Simulation summary

## monoclinic BaCa4Ge2N6 [C2/m, No. 12]
Meep, on r²SCAN with the gap of HSE06 results
WGP ER (λ = 193 nm): 41.9 dB
optical transmission through the wire-grid polarizer (WGP) at 193 nm: 26 %

## tetragonal ordered Ga0.5Al0.5Bi [I-42d, No. 122]
Meep, on r²SCAN results
WGP ER (λ = 193 nm): 8.9 dB
optical transmission through the wire-grid polarizer (WGP) at 193 nm: 27 %

## tetragonal Mg2CdN2 [I4/mmm, No. 139]
Meep, on r²SCAN with the gap of HSE06 results
WGP ER (λ = 193 nm): 20.8 dB
optical transmission through the wire-grid polarizer (WGP) at 193 nm: 27 %

## trigonal KTi2SbO6 [P-3, No. 147]
Meep, on r²SCAN with the gap of HSE06 results
WGP ER (λ = 193 nm): 35.9 dB
optical transmission through the wire-grid polarizer (WGP) at 193 nm: 28 %

## hexagonal La5Mg3N7 [P63/mmc, No. 194]
Meep, on r²SCAN with the gap of HSE06 results
WGP ER (λ = 193 nm): 35.7 dB
optical transmission through the wire-grid polarizer (WGP) at 193 nm: 25 %

## orthorhombic lanthanum dicarbide (LaC2) [Immm, No. 71]
Meep, on r²SCAN results
WGP ER (λ = 193 nm): 28.9 dB
optical transmission through the wire-grid polarizer (WGP) at 193 nm: 27 %

## monoclinic MgAu2O4 [C2/c, No. 15], gap: G0W0, wavelength: 193, period: 100, width: 30, height: 150
Meep, on r²SCAN with the gap of G0W0@r²SCAN results
WGP ER (λ = 193 nm): 31.2 dB
optical transmission through the wire-grid polarizer (WGP) at 193 nm: 28 %

## monoclinic Fe7TaO12 [Cc, No. 9]
Meep, on r²SCAN with the gap of HSE06 results
WGP ER (λ = 193 nm): 28.8 dB
optical transmission through the wire-grid polarizer (WGP) at 193 nm: 28 %

## pyrochlore dysprosium titanate
Meep, on r²SCAN with the gap of HSE06 results
WGP ER (λ = 193 nm): 22.8 dB
optical transmission through the wire-grid polarizer (WGP) at 193 nm: 33 %

## Sr2NiH6 [Cmce]
Meep, on r²SCAN with the gap of HSE06 results
WGP ER (λ = 193 nm): 24.4 dB
optical transmission through the wire-grid polarizer (WGP) at 193 nm: 33 %

## Ca4Gd4Ti4Ta3NbO28 [P2/m]
Meep, on r²SCAN with the gap of HSE06 results
WGP ER (λ = 193 nm): 39.4 dB
optical transmission through the wire-grid polarizer (WGP) at 193 nm: 29 %

## trigonal CaAg2S2 [P-3m1, No. 164]
Meep, on r²SCAN with the gap of HSE06 results
WGP ER (λ = 193 nm): 31.7 dB
optical transmission through the wire-grid polarizer (WGP) at 193 nm: 26 %

## triclinic CrTi2V2O8 [P1, No. 1]
Meep, on r²SCAN+U with the gap of HSE06 results
WGP ER (λ = 193 nm): 36.1 dB

## triclinic Ga11Ti2V11O48 [P1, No. 1]
Meep, on r²SCAN with the gap of HSE06 results
WGP ER (λ = 193 nm): 54.6 dB

## rhombohedral MgHfN2 [R-3m, No. 166]
Meep, on r²SCAN with the gap of HSE06 results
WGP ER (λ = 193 nm): 25.4 dB
optical transmission through the wire-grid polarizer (WGP) at 193 nm: 33 %

## rhombohedral Y6IrO12 [R-3, No. 148]
Meep, on r²SCAN with the gap of HSE06 results
WGP ER (λ = 193 nm): 8.3 dB
optical transmission through the wire-grid polarizer (WGP) at 193 nm: 56 %

## monoclinic KBiO2 [C2/c, No. 15]
Meep, on r²SCAN+rVV10 with the gap of HSE06 results
WGP ER (λ = 193 nm): 36.4 dB
optical transmission through the wire-grid polarizer (WGP) at 193 nm: 28 %

## monoclinic nickel metavanadate (NiV2O6) [C2/m, No. 12]
Meep, on r²SCAN+U with the gap of HSE06 results
WGP ER (λ = 193 nm): 61.3 dB
optical transmission through the wire-grid polarizer (WGP) at 193 nm: 28 %

## orthorhombic sodium dimolybdate (Na2Mo2O7) [Cmce, No. 64]
Meep, on r²SCAN with the gap of HSE06 results
WGP ER (λ = 193 nm): 34.3 dB
optical transmission through the wire-grid polarizer (WGP) at 193 nm: 26 %

## thortveitite-type scandium pyrogermanate
Meep, on r²SCAN with the gap of HSE06 results
WGP ER (λ = 193 nm): 2.0 dB
optical transmission through the wire-grid polarizer (WGP) at 193 nm: 86 %

## monoclinic Y2AlTeSeBr3Cl2 [C2, No. 5], gap: G0W0, wavelength: 193, period: 100, width: 30, height: 150
Meep, on r²SCAN with the gap of G0W0@r²SCAN results
WGP ER (λ = 193 nm): 18.7 dB
optical transmission through the wire-grid polarizer (WGP) at 193 nm: 33 %

## orthorhombic gadolinium scandate (GdScO3) [Pnma, No. 62]
Meep, on r²SCAN with the gap of HSE06 results
WGP ER (λ = 193 nm): 5.4 dB
optical transmission through the wire-grid polarizer (WGP) at 193 nm: 55 %

## triclinic Ga2Al3SeI9 [P1, No. 1]
Meep, on r²SCAN with the gap of HSE06 results
WGP ER (λ = 193 nm): 44.5 dB
optical transmission through the wire-grid polarizer (WGP) at 193 nm: 27 %

## α-copper(II) orthovanadate [P-1, No. 2]
Meep, on r²SCAN+U with the gap of HSE06 results
WGP ER (λ = 193 nm): 32.3 dB
optical transmission through the wire-grid polarizer (WGP) at 193 nm: 28 %